First-principles data

MgMoTeO6 [P312, #149] by DFT-HSE06 => calculated electronic band gap 1.97 eV
LaAgO [P4/nmm, #129] by SevenNet-0 (machine-learned potential) => elastic constant C44 2.33 GPa, νH 0.417, isotropic aggregate VP 3.262 km s⁻¹, shear sound speed (polycrystalline) 1.231 km s⁻¹, θD from elastic constants 148.2 K
HfRuIrAl [F-43m, #216] by r2SCAN+rVV10 => mean atomic volume 15.1 Å^3/atom
W2MnRu [Fm-3m, #225] by r2SCAN+SOC => magnetization M 0.57 μB per atom
Ti2Ru5Ir [Amm2, #38] by DFT-HSE06 => calculated electronic band gap 0.00 eV
Ca2PtH4 [I4/mmm, #139] by DFT (LDA) => directionally averaged hole effective mass (harmonic mean) 0.384 m₀
Gd3RbNa2S6 [C2/m, #12] by DFT-r2SCAN => directionally averaged hole effective mass (harmonic mean) 0.541 m₀, G_Hill 27.73 GPa, VRH Young's modulus 69.11 GPa, maximum local spin moment 6.997 μB, νH 0.246, isotropic aggregate VP 4.348 km s⁻¹
PbSnS2 [R-3m, #166], +1.5% biaxial strain in the (0001) plane by DFT-PBEsol => calculated electronic band gap 0.00 eV [observed: unstrained PbSnS2 (Pnma): optical gap 1.05 eV]
Ru2HfGe2 [I4/mmm, #139] by PET-OMat-S (machine-learned potential) => mean atomic volume 16.8 Å^3/atom
HfSn2S5Se [Cm, #8] by MS1 => calculated electronic band gap 0.87 eV
TaAl4 [R-3m] by r2SCAN+SOC => DOS near EF (about ±0.2 eV) 0.437 states/eV per atom
ZrTiV2N2 [Pm, #6] by PET-OMat-S (machine-learned potential) (remark: without LO-TO splitting) => maximum zone-center phonon frequency (no LO-TO splitting) 591 cm^-1
Ir2Ni2GeSi [P4mm, #99] by rev-vdW-DF2 => mean atomic volume 12.9 Å^3/atom
CaMgPtGe2 [I-4m2, #119] by SOGGA11 => mean atomic volume 20.2 Å^3/atom
Ti4AgZn [P4/mmm, #123] by TPSS (remark: doubtful: it includes the strain energy of another functional's geometry) => enthalpy of formation -0.11 eV per atom
HgZn3SeTe3 [R3m, #160], at 2 GPa by GW (G0W0@r2SCAN) => calculated minimum direct band gap 0.793 eV
Ba4As2HBr [R-3m, #166], +1.5% biaxial strain in the (0001) plane by WC => calculated minimum direct band gap 1.288 eV
K3Na3H4F2 [Cm, #8] by DFT-PBEsol => directionally averaged hole effective mass (harmonic mean) 4.845 m₀, G_Hill 14.08 GPa, VRH Young's modulus 34.11 GPa, highest phonon frequency at q = 0 for the cell used in the calculation 881.7 cm^-1, E_mix (ref. K3H2F and Na3H2F, both P-3m1) 42.73 meV atom⁻¹, νH 0.211
In2Ga3N5 [Imm2, #44] by DFT-PBEsol => electron effective mass 0.07 m₀
ZnPd2Cu [Fm-3m, #225], -1.6% biaxial strain in the (110) plane by DFT-PBEsol => mean atomic volume 13.0 Å^3/atom
Li2LaAlO4 [I-42m], +2.4% biaxial strain in the (110) plane by optB88-vdW => E(ε) − E(0) 6.469 meV atom⁻¹, half-trace of the in-plane stress tensor (compression negative) 3.533 GPa
Ti3Mo2Pt [P4/mmm, #123], at 6 GPa by PBEsol+SOC => DOS near EF (about ±0.2 eV) 0.983 states/eV per atom
InGaPAs [P3m1, #156], -1.6% biaxial strain in the (10-10) plane by PET-OMAD-S (machine-learned potential) => lowest zone-center optical phonon frequency (negative if imaginary) 31.08 cm^-1
ZnIn4P4S [R3m, #160] by DFT-PBEsol => K0 67 GPa